{"formula": "In-Ga-Zn oxide (amorphous, 1:4:1 metal atomic ratio)", "case": "O atom (bonded to 2 In and 1 Ga; 2.77 Å from the defect) at interstitial H (charge -1; as H on metal; nearest metals Ga at 1.8 Å, In at 1.9 Å, Ga at 2.2 Å, Ga at 3.2 Å and Ga at 3.3 Å)", "xc": "LAK on r2SCAN geometries", "remark": "such values missed their lab check; a learned potential made the glass; usually not the lowest form at this charge; includes a lasting rearrangement of the glass", "C_Q (e²qQ/h) of ¹⁷O [MHz]": 4.95}
{"formula": "cubic W", "sg": "Im-3m, cubic", "case": "C interstitial at the 1/2⟨111⟩ 71° mixed dislocation, dislocation with b = 1/2⟨111⟩ lying along ⟨111⟩ in the (110) slip plane, defect–image distance 8.2 Å along the line", "xc": "GGA-PBEsol", "C nearest-neighbour distance at the dislocation core [Å]": 2.08, "net charge of C at the dislocation core from Löwdin population analysis [e]": -0.76, "core-centre distance of the minimum-energy site [Å]": 1.6, "excess Voronoi cell volume at its preferred segregation site in the solute-free core [%]": 7.0}
{"formula": "diamond cubic Si", "case": "Ta_i defect, q = +2, S = 3/2, without phonon–carrier scattering, n_def = 1×10²⁰ cm⁻³", "xc": "PBEsol (partly with r2SCAN force constants) + T-matrix and Boltzmann transport", "remark": "the same calculation in r2SCAN missed its lab check on dopants that give free carriers; leaves out scattering by the defect's spin or reorientation", "phonon thermal conductivity at 300 K including only the defect's force-constant perturbation and not its mass [W/(m·K)]": 92.1}
{"formula": "In in place of one Ti atom 2.8 Å below the Si/Ti-terminated C54-TiSi2(131) surface", "case": "axes a < b < c", "xc": "r2SCAN+rVV10 on rescaled rev-vdW-DF2 geometries", "remark": "the same calculation in rev-vdW-DF2 missed its lab check on pure metals", "ΔE for host + InH3(g) → host with In in place of one Ti + 3/2 H2(g) + Ti(s) [eV]": 2.03, "segregation energy E_seg with respect to the same type of site at a depth of 4.6 Å (negative if this site is favoured) [eV]": 0.17}
{"formula": "initially bare rutile SnO2(110), after replacing 4.7 O per nm² by S", "case": "reaction O(surface) + H2S(g) → S(surface) + H2O(g), surface area of 1.29 nm² per cell", "xc": "rev-vdW-DF2//r2SCAN+rVV10", "remark": "not checked against measurements; sensitive to the slab's thickness", "average ΔE of reaction over the coverage range from zero to the present coverage [eV]": -0.56, "mean differential reaction energy over the coverage step from 3.1 per nm² to this coverage [eV]": -0.52}
{"formula": "amorphous SiO2 slab with an areal density of 4.1 OH per nm²", "case": "etch step (*O)3Si(OH) + HF(g) + H2O(g) → (*O)2SiF(OH) + *OH + H2O(g) (HF breaking the Si-O back bond, with H2O as the proton's relay), starting geometry around one Si atom: Si-O bonds of 1.60, 1.63, 1.64 and 1.64 Å, in a cell of 1.45 nm²", "xc": "transition-state theory on ωB97M-V//r2SCAN+rVV10 with a CCSD(T) cluster correction", "remark": "r2SCAN+rVV10 missed its lab check on barriers; a higher saddle may lie on the way; one patch of a glass that a learned potential made; one site of one small amorphous model; the products lie above the transition state; the surface is metastable, as it has a lower form", "log10 of the surface reaction rate constant in s⁻¹ at 25 °C, from the adsorbed state": -5.6, "log10 of the surface reaction rate constant in s⁻¹ at 250 °C, from the adsorbed state": 2.2, "log10 of the surface reaction rate constant in s⁻¹ at 600 °C, from the adsorbed state": 6.3}
{"formula": "P-4m2 InAlP2 doped with 1.4×10²¹ cm⁻³ Be (12.5% of the In sites)", "case": "non-SOC calculation, ordered alloy host at its undoped r2SCAN lattice constants, periodic neutral impurity array", "xc": "TASK on r2SCAN geometries", "remark": "not checked against measurements", "valence-band shift ΔE_v relative to the undoped crystal, aligned at the host cores [eV]": 0.097, "VBM spectral weight [%]": 96, "VBM weight on Be [%]": 0.9, "shift of the conduction band minimum on doping, referenced to the host atomic cores [eV]": 0.115, "unfolded spectral weight of the conduction band minimum [%]": 98, "Be-projected weight of the conduction-band edge [%]": 2.3}
{"formula": "SiF4 adsorbed on Ru/Si-terminated CsCl-type RuSi(110) precovered with 14.4 Si per nm²", "case": "0.97 nm² cell", "xc": "r2SCAN+rVV10//rev-vdW-DF2", "remark": "the same calculation in rev-vdW-DF2 missed its lab check on clean surfaces", "adsorption energy E_ads (negative = bound) [eV]": -0.27, "change in adsorption energy relative to the clean surface (positive = weaker binding) [eV]": 0.01}
{"formula": "Si0.5Ge0.5(100) with coadsorbed OH (on every dimer Si) and H (on every dimer Ge) in an alternating-side pattern along the row", "case": "etch step (*Ge)2(*GeH)Si(OH) + HF(g) + H2O(g) → (*Ge)2SiF(OH) + *GeH2 + H2O(g) (HF breaking the Si-Ge dimer bond, with H2O as the proton's relay), Si site with initial bond lengths Si-O 1.66 Å and Si-Ge 2.39, 2.39, 2.46 Å, breaking the 2.46 Å bond, 1.22 nm² cell", "xc": "transition-state theory on HSE06-D3(BJ)//r2SCAN+rVV10 with a ωB97M-V cluster correction", "remark": "r2SCAN+rVV10 missed its lab check on barriers; one random arrangement of the alloy", "log10 k (k in s⁻¹, reaction from the adsorbed state, 25 °C)": -5.5, "log10 k (k in s⁻¹, reaction from the adsorbed state, 250 °C)": 1.3, "log10 k (k in s⁻¹, reaction from the adsorbed state, 600 °C)": 4.7}
{"formula": "tetragonal AlTiN2", "sg": "I41/amd, tetragonal", "case": "vacancy-mediated indium diffusion, ordered-alloy cell, substitutional defect at N as a complex with a N monovacancy", "xc": "r²SCAN", "remark": "not checked against measurements; an upper bound; activation energies built on it missed their lab check", "migration energy along [010] [eV]": 3.62, "upper bound on the 3D migration barrier [eV]": 3.70, "highest saddle-point energy for solute jumps, relative to the most stable solute–vacancy pair [eV]": 1.89}
{"formula": "one Au adatom at the triangular-microfaceted B step of the Al(111) surface", "xc": "transition-state theory on r2SCAN+rVV10", "remark": "this method missed its lab check on barriers", "single-path rate of terrace migration by hopping at 25 °C [s⁻¹]": 2.3e+10, "single-path rate of terrace migration by hopping at 100 °C [s⁻¹]": 5.2e+10}
{"formula": "elementary step ZrBr4(ads) + SiCl3(ads) → ZrBr3(ads) + SiBrCl3(ads) on Si-terminated ZrSi2(021) (c < a < b axis setting)", "xc": "RPBE//rev-vdW-DF2", "remark": "this method puts whole depositions too far uphill", "energy of reaction with all species adsorbed separately [eV]": 0.50}
{"formula": "V_C near the interface of SiO2 on polar 4H-SiC surfaces (interface model 3)", "case": "4H-SiC(0001)/SiO2, Si face, interface 1, 1.2 Å inside the SiC, site coordination 4 Si", "xc": "HISS", "remark": "one site in one model; the defect moves or rebonds away from this site; the same calculation in HSE06 missed its lab check", "thermodynamic transition level ε(+2/0) relative to the 4H-SiC valence band maximum [eV]": 1.72}
{"formula": "single Sn adatom on clean NiSi(010) (Pnma setting with b as the shortest axis)", "xc": "transition-state theory on rev-vdW-DF2 with r2SCAN+rVV10's prefactor", "remark": "the same calculation in r2SCAN+rVV10 missed its lab check on barriers; probably depends on the cell's size; the thin slab distorts; the surface is metastable, as it has a lower form", "per-path rate constant for hopping in the lowest-barrier direction at 25 °C [s⁻¹]": 86, "per-path rate constant for hopping in the lowest-barrier direction at 100 °C [s⁻¹]": 11000, "per-path rate constant for hopping in the lowest-barrier direction at 250 °C [s⁻¹]": 2.7e+06, "per-path rate constant for hopping in the lowest-barrier direction at 400 °C [s⁻¹]": 5.8e+07}
{"formula": "the reaction AlH3I* + Cu* → AlH2I* + CuH* on Al/Cu-terminated θ-CuAl2(101)", "xc": "rev-vdW-DF2", "remark": "this method puts whole depositions too far uphill", "energy of reaction with all species adsorbed separately [eV]": -0.15}
{"formula": "Ru(10-10) with 1.1 Cl per nm² on its terrace", "case": "etch step *RuO2Cl + *Cl → RuO2Cl2(g) (the Ru is an adatom, and takes Cl from the terrace), 0.92 nm² cell", "xc": "RPBE//r2SCAN+rVV10", "remark": "not checked against measurements; its electronic state is in doubt; r2SCAN+rVV10's magnetism here may be an artefact", "energy change of reaction through to fully separated products [eV]": 5.73, "reaction energy with the adsorbed products as the final state [eV]": 0.52, "E_des of the gaseous product [eV]": 5.22, "reaction energy, final state the adsorbed product in its most stable form found [eV]": 0.51, "E_des (from the most stable adsorbed form found) [eV]": 5.23}
{"formula": "reaction Co(acac)2(g) + 2 SiH3N(CH3)2(g) → CoSi2(s) + 2 HN(CH3)2(g) + 2 CH3CCH(g) + 2 HCHO(g) + 2 CO(g) + 3 H2(g)", "case": "acac: acetylacetonate", "xc": "ωB97M(2) with measured sublimation enthalpies and rev-vdW-DF2's formation energy of the solid", "remark": "the same calculation in ωB97M-V missed its lab check", "enthalpy change of the reaction at 298 K [eV]": 6.25}
{"formula": "4H-SiC", "case": "C_i–O_i pair, 4H polytype, charge -2, C1 symmetry, local vibrational mode: the 3rd highest of 4 found about its light atoms, mainly a stretch of C-O", "xc": "r²SCAN", "remark": "may lie within the host's longitudinal optical band", "fraction of the mode's kinetic energy localized on the defect's O atom": 0.35, "fraction of the mode's kinetic energy localized on the defect's C atom": 0.27, "modal kinetic energy fraction (one C at 1.47 Å from the defect C)": 0.11, "squared amplitude of the normalized mass-weighted eigenvector on a nearby C atom (larger value of 2 such atoms)": 0.06, "fractional contribution of a nearby carbon atom to the kinetic energy of the mode (lesser of 2 such contributions)": 0.04, "angle between the c axis and the displacement of the defect O atom [°]": 35}
{"formula": "TiAl", "sg": "P4/mmm", "case": "free-standing 1.39 nm thick (111) film, indices of the four-atom cell, 6 atomic layers, 300 K, current along [1-10]", "xc": "RPBE on rescaled r2SCAN geometries", "remark": "not checked against measurements; a lower magnetic state may have been missed", "width-normalised ballistic conductance for a chemical potential shift of -0.2 eV [G₀/nm]": 10.4, "width-normalised ballistic conductance for a chemical potential shift of -0.1 eV [G₀/nm]": 9.50, "width-normalised ballistic conductance for a chemical potential shift of +0.1 eV [G₀/nm]": 9.07, "width-normalised ballistic conductance for a chemical potential shift of +0.2 eV [G₀/nm]": 9.86}
{"formula": "formation of Ga(CH2)(CH3)2 and HBr from Ga(CH3)3 and a free Br atom via gas-phase abstraction", "xc": "transition-state theory with Eckart tunneling on ωB97M-V//ωB97X-D3(BJ)", "remark": "the pair may be trapped as a complex", "decadic logarithm of the reaction rate constant in cm³ per molecule per second at 100 °C in the high-pressure limit": -17.4, "decadic logarithm of the reaction rate constant in cm³ per molecule per second at 200 °C in the high-pressure limit": -15.9, "decadic logarithm of the reaction rate constant in cm³ per molecule per second at 300 °C in the high-pressure limit": -15.0, "decadic logarithm of the reaction rate constant in cm³ per molecule per second at 400 °C in the high-pressure limit": -14.2}
{"formula": "In-Ga-Zn oxide (amorphous, 3:1:2 metal atomic ratio)", "case": "In atom (bonded to 6 O; 2.76 Å from the defect) at interstitial H (charge -1; as H on metal; nearest metals In at 1.8 Å, Zn at 2.0 Å, Ga at 2.7 Å, In at 2.8 Å and Zn at 2.9 Å)", "xc": "r²SCAN", "remark": "not checked against measurements; a learned potential made the glass; usually not the lowest form at this charge; includes a lasting rearrangement of the glass; without the cell's charged background, about 0.2 eV higher per unit of positive charge; with the core hole its sign may differ", "In 1s binding energy shift in the initial-state approximation, relative to the In mean in the pristine film [eV]": -0.04, "ΔE_B(In 1s, initial state) with respect to the same site in the defect-free cell [eV]": 0.01}
{"formula": "bare hexagonal La2O3(0001)", "case": "band of the Hf-Cl stretch of Cl bonded to Hf (mixed with the La-O stretch of O bonded to Hf and two La; one mode per cell) at the reacting site after the step HfCl4 → HfCl3* + Cl*, 1.2 nm² cell", "xc": "GGA-PBEsol", "remark": "not checked against measurements; other bonds also changed, which the equation doesn't show; the product may have lower forms; rough, from few k-points", "per-cell infrared absorption intensity summed over x and y in the surface plane [km/mol]": 42}
{"formula": "P-doped Si3Ge (P-4m2, 1.04% of Si sites substituted, 3.8×10²⁰ cm⁻³)", "case": "ordered alloy, neutral-dopant supercell, site adjacent to 4 Si atoms, cell held at the pristine r2SCAN lattice, -42m point symmetry at the site, spin-orbit coupling omitted", "xc": "TASK on r2SCAN geometries", "remark": "the same calculation in HSE06 missed its lab check; another form is close in energy, and other methods may prefer it; the sampled k-points may miss some valleys", "Fermi energy E_F above the valence-band maximum (VBM) [eV]": 1.095, "electron Drude effective mass [m₀]": 0.430, "ħω_p [eV]": 1.10}
{"formula": "zinc-blende InP", "sg": "F-43m", "case": "Mg on In's site next to a vacancy of P, charge 0, atom: Mg with 3 P at 2.45 to 2.46 Å, part of the defect", "xc": "HSE06 ΔSCF on r2SCAN geometries", "remark": "such values missed their lab check, which had only other elements; one k-point can split like atoms by about 0.3 eV; the frozen core may make Mg's shifts 10 to 20% too large", "Mg 2p core-level binding energy shift relative to substitutional Mg on the In site in charge state -1 [eV]": 0.96}
{"formula": "gaseous SnH(SiH3)", "case": "name: hydrido(silyl)tin", "xc": "binary-encounter-Bethe (BEB) theory on G0W0 levels//ωB97X-D3(BJ)", "remark": "this method missed its lab check", "maximum total electron-impact ionization cross section [Å²]": 10.6}
{"formula": "uncovered Cu2O(111)", "case": "band of the Hf-Cl stretch of Cl bonded to Hf (mixed with the Cu-O stretch of O bonded to three Cu and Hf; one mode per cell) at the reacting site after the step HfCl4 → HfCl3* + Cl*, in-plane cell area of 1.2 nm²", "xc": "GGA-PBEsol", "remark": "another termination may be more stable; the product may have lower forms", "mean length of the bonds involved in the stretch [Å]": 2.346}
{"formula": "Ir(111) slab with a p(2×2) array of O adatoms in threefold fcc positions (¼ monolayer)", "case": "C atom (bonded to O and Co, and to 3 Ir of the surface) of intact adsorbed Co(CO)3(NO), surface coverage 0.98 nm⁻²", "xc": "r2SCAN on r2SCAN+rVV10 geometries", "remark": "partly dissociated, with a bond stretched by over 18%; at best metastable, as a reacted form is lower", "Q_Bader of C (ground state) [e]": 0.60, "atoms-in-molecules (AIM) charge on C with the core vacancy present and its charge counted [e]": -0.12, "ΔN_Bader of the adsorbate (core-hole state minus ground state, overestimates charge transfer)": 1.12}
{"formula": "the reaction NH3* + I* → NH2* + HI* on Al/Cu-terminated η2-CuAl(001) (axes b < c < a)", "xc": "rev-vdW-DF2", "remark": "not checked against measurements", "energy of reaction with all species adsorbed separately [eV]": 1.38}
{"formula": "Σ59 (553)[1-10] symmetric tilt grain boundary in fcc Cu", "case": "uniaxial strain along the GB normal at 0 K with no lateral strain, 50-site bicrystal supercell, shortest dimension 2.5 Å, 12 Å between GBs, E_cut = 450 eV, zero strain at the clean bicrystal length, positive in tension", "xc": "r²SCAN", "remark": "a rearranged structure's, as it has already given way in part", "σ_n at ε = 9% [GPa]": 11.8, "σ_n at ε = 9.75% [GPa]": 12.5, "σ_n at ε = 10.5% [GPa]": 9.5, "σ_n at ε = 12% [GPa]": 10.9}
{"formula": "Ge(100)-(2×1), with one F on each dimer atom", "case": "etch step (*Ge)GeF3 + HF(g) → *GeH + GeF4(g) (HF breaking the last Ge-Ge back bond; once the site has reacted with 2 F2), 1.28 nm² cell", "xc": "RPBE//r2SCAN+rVV10", "remark": "r2SCAN+rVV10 missed its lab check on barriers; may include the relief of strain in an etched pit; other bonds change too", "reverse activation barrier with respect to the adsorbed final state [eV]": 1.90}
{"formula": "the gas-phase ion-pair formation e⁻ + Ru(CO)(PMe3) → Ru(PMe3)⁻ + CO⁺ + e⁻", "xc": "CCSD(T)//ωB97X-D3(BJ)", "remark": "not checked against measurements; some of this molecule's thresholds have a large triples correction; a ground state's spin is unsure", "thermochemical threshold at 0 K [eV]": 15.78}
{"formula": "unimolecular decomposition of ReOF4(g) to ReF4(g) and O(g)", "xc": "CCSD(T)//ωB97X-D3(BJ)", "remark": "not checked against measurements; some of this molecule's thresholds have a large triples correction", "energy required to break the bond at T = 0 K [eV]": 6.28}